Computed values

CaIn2SnBi2 (Pmc2_1, No. 26) by PBEsol => density of states within about 0.4 eV of the Fermi level 0.441 states/eV per atom